Computed values

LAK on r2SCAN geometries gives an O atom (bonded to 1 In and 2 Ga; 3.04 Å from the defect) at an O vacancy holding two H (charge 0; as two H on metals; the missing O was bonded to 2 In and 2 Zn; nearest metals In at 2.0 Å, Zn at 2.2 Å, In at 2.3 Å, Zn at 2.5 Å and Zn at 3.5 Å) in reduced-density amorphous InGaZnO4 (ρ = 5.53 g cm⁻³) (remark: such values missed their lab check; a learned potential made the glass) a ¹⁷O C_Q of 3.72 MHz.
r²SCAN predicts that an O atom (bonded to 1 In, 2 Ga and 1 Zn; 3.96 Å from the defect) at an O vacancy holding two H (charge +2; as one H on metal and a hydroxyl; the missing O was bonded to 2 In, 1 Ga and 1 Zn; nearest metals Ga at 1.8 Å, In at 2.2 Å, Zn at 2.5 Å, In at 2.5 Å and In at 3.6 Å) in amorphous oxide with a metal composition of In:Ga:Zn = 2:3:1 (remark: such values missed their lab check; a learned potential made the glass) has a ¹⁷O C_Q of 3.08 MHz and a η (EFG) of 0.84.